Calculated properties

## (001)-oriented CsAu2F7 surface (C2/c, #15), 9.4 Å film
r2SCAN+D3(BJ)-ATM results
surface energy: 0.17 J/m2

## MgHfNiZn (F-43m, #216)
r2SCAN+rVV10 results
calculated band gap: 0.00 eV

## Zr3CN2 (P-6m2), Si substituting for C, 1 in 6
r2SCAN meta-GGA results
lattice constant a: 3.250 Å
lattice constant c: 16.68 Å
mean distance from the doped site to its 6 nearest neighbours: 2.494 Å
change in volume per atom: 2.467 %

## (110)-oriented Au3Cu surface (Pmmm, #47), 6.1 Å film
DFT (PBEsol) results
work function: 5.16 eV

## (100)-oriented VW8 surface (I4/mmm, #139), 9.4 Å film
r2SCAN+rVV10 results
work function: 4.31 eV

## FeCo11 (C2, #5), Mn at the Co position (site 4 of 4), 1 in 33
r2SCAN meta-GGA results
lattice constant a: 7.415 Å
lattice constant b: 4.275 Å
lattice constant c: 8.539 Å
mean distance from the doped site to its 12 nearest neighbours: 2.517 Å
change in volume per atom: 0.897 %

## Ba2HFBr2 (P-4m2), Se substituting for Br, 1 in 8
HSE06 hybrid DFT results
calculated widest gap near the Fermi level: 3.103 eV
calculated gap between filled and empty levels: 1.237 eV
net spin moment of the cell: 1 μB
largest spin moment on one atom: 0.480 μB

## (110)-oriented MgYPd2 surface (P4/mmm, #123), 7.1 Å film
TASK results
density of states within about 0.2 eV of the Fermi level: 0.434 states/eV per atom

## RuIrO4 (I41md, #109)
r2SCAN meta-GGA results
formation energy: -1.08 eV/atom

## MgSc2Zn (P4/mmm, #123)
HISS results
calculated band gap: 0.00 eV

## (10-10)-oriented Sc3Ru2PdIn3 surface (P-62m, #189), 13.2 Å film
MS-PBEl results
remark: doubtful: it includes the strain energy of another functional's geometry
surface energy: 1.49 J/m2

## La2Ir3ZnGe4 (C222, #21), neutral La vacancy, 30-atom cell
r2SCAN meta-GGA results
mean outward shift of the defect site's first shell of neighbours: -0.184 Å
largest shift of a host atom: 2.132 Å

## CdZn3S2Se2 (P-4m2)
r2SCAN meta-GGA results
lattice constant a: 3.982 Å
lattice constant c: 11.36 Å

## In4HgSe3 (Pmn21)
PET-OMat-S (machine-learned potential) results
lowest optical phonon at the zone centre (negative if imaginary): 21.22 cm⁻¹

## GaBPSb (Cm, #8), Ge at the P position (next to 1 B), 1 in 6
r2SCAN meta-GGA results
substitution energy: 1.17 eV

## Mo2AlN (P63/mmc), P substituting for N, 12.5% P
WC results
density of states within about 0.4 eV of the Fermi level: 0.730 states/eV per atom

## CaPb3Mo2O10 (Pmm2, #25)
rev-vdW-DF2 results
electron effective mass: 3.77 m_e

## IrPt3 (Pm-3m, #221), neutral interstitial H atom, 32-atom cell, Ir-rich
r2SCAN meta-GGA results
formation energy: 0.72 eV

## GaAl2N3 (I-4m2), (100) surface, 7.8 Å film
TM results
ionization potential: 5.46 eV

## PtPS (P213)
MS-B86bl results
remark: doubtful: it includes the strain energy of another functional's geometry
formation energy: -0.33 eV/atom

## VO2 (vanadium dioxide), (110)-cut slab, about 13 Å thick, with Se for the outermost O
DFT (PBEsol) results
mean distance to the nearest neighbour: 1.915 Å
height between the outermost atoms: 14.02 Å
distance from a replaced site to the nearest atom of the rest of the film: 2.453 Å

## BaPdSn3, (100)-cut slab, about 10 Å thick, with Pt for the outermost Pd
SG4 results
work function: 3.69 eV

## In2Al3P2As3 (C2, #5), neutral P interstitial, 30-atom cell
HSE06 hybrid DFT results
calculated widest gap near the Fermi level: 0.781 eV
calculated gap between filled and empty levels: 0.781 eV
net spin moment of the cell: 1 μB
largest spin moment on one atom: 0.292 μB

## Cr3GaC2 (P63/mmc, #194)
PBEsol+DMFT results
largest lasting moment of a d shell in the paramagnet: 0.723 μB
largest instantaneous moment of a d shell: 2.058 μB